{"formula": "chalcopyrite ZnSiAs2", "case": "mobile holes (h⁺)", "xc": "HSE06 with spin–orbit coupling", "(S²σ/τ)_max at T = 300 K [×10¹⁰ W/(m K² s)]": 8.8, "(S²σ/τ)_max at T = 600 K [×10¹⁰ W/(m K² s)]": 32, "(S²σ/τ)_max at T = 900 K [×10¹⁰ W/(m K² s)]": 62}
{"formula": "Ba3ThSe7", "sg": "Imm2", "case": "holes", "xc": "r2SCAN with spin–orbit coupling", "remark": "The undoped crystal's own electrons and holes change the coefficient by 10 μV/K or more up to 10¹⁹ per cm³ at 900 K, and the second set's often at heavier doping and lower temperature too. Those values hang on the gap, and on giving electrons and holes the same relaxation time. r2SCAN usually makes a gap too narrow. HSE06 gives these bands a gap of 1.72 eV", "Seebeck coefficient α for a doping density of 1e+18/cm³ at 600 K [μV/K]": 710, "Seebeck coefficient α for a doping density of 1e+19/cm³ at 600 K [μV/K]": 512, "Seebeck coefficient α for a doping density of 1e+20/cm³ at 600 K [μV/K]": 316, "Seebeck coefficient α for a doping density of 1e+21/cm³ at 600 K [μV/K]": 129}
{"formula": "Rh2LiSi2", "sg": "P4/mbm", "xc": "DFT (r2SCAN)", "SC gap [meV]": 0.023, "London magnetic penetration depth [nm]": 54, "ξ [nm]": 4400, "phonon-enhanced Sommerfeld coefficient [mJ/(K² mol of formula units)]": 3.5, "total DOS at the Fermi level (both spins) [per eV per atom]": 0.22, "Drude plasma frequency [eV]": 4.3}
{"formula": "YPS", "sg": "Pnma", "xc": "DFT (r2SCAN)", "highest lattice vibrational frequency [1/cm]": 425, "mean phonon frequency [1/cm]": 224, "ΘD from the first moment of the phonon DOS [K]": 429, "largest phonon band gap [1/cm]": 41, "zero-point vibrational energy (ZPVE) [meV/atom]": 41.6, "heat capacity per unit mass at constant volume and 298 K [kJ/(kg K)]": 0.442}
{"formula": "Rb2ZrI6O18", "sg": "R-3", "xc": "DFT (r2SCAN)", "remark": "without LO-TO splitting", "maximum zone-center phonon frequency (no LO-TO splitting) [1/cm]": 861}
{"formula": "WO2Cl2", "sg": "Pmc21", "xc": "r2SCAN and r2SCAN+rVV10", "largest component of the Pockels tensor [pm/V]": 28.1, "maximum electro-optic figure of merit n³r [pm/V]": 206, "highest n³r normalized by the relative permittivity in the field direction [pm/V]": 23.3}
{"formula": "AuLaSb", "sg": "P63/mmc", "xc": "r2SCAN+rVV10", "pressure shift rate of the highest-frequency vibrational mode [cm-1/GPa]": 2.6, "Grüneisen parameter of the highest-frequency mode": 1.40, "lowest mode gamma of vibrations at 50 cm-1 or higher": 0.7, "B [GPa]": 72}
{"formula": "Ag2SrSe2", "sg": "P-3m1", "xc": "HSE06 with spin–orbit coupling", "equilibrium electron-hole pair density of the undoped crystal at 900 K [cm⁻³]": 4.5e+15}